Computed values

molecular O₂ at an interstitial site in a-InGaZnO₄ with a reduced density of 5.53 g/cm³, q = 0, molecular O₂ (S = 1), no metal–O bonds
functional: r2SCAN
remark: a learned potential made the glass
r(O–O): 1.209 angstrom
harmonic wavenumber of the highest localised defect vibration (host immobilised): 1556 cm-1
mean atoms-in-molecules (AIM) charge of that oxygen: -0.04 e